Simulation summary

Calculations on a single Ru adatom on the Cu_0.75Al_0.25 top layer of Cu(100) with r2SCAN+rVV10 (remark: the added element's arrangement is assumed) yield a nearest-neighbor Al distance at the saddle point of the minimum-barrier hop of 2.34 angstrom, a Δz from the clean surface's topmost atom, at the saddle point of the hop with the lowest activation energy of 1.75 angstrom, a q_Bader at the saddle point of the easiest hop of -0.52 e and an absolute Hirshfeld spin moment of the adatom at the saddle point of the easiest hop of 2.10 μB.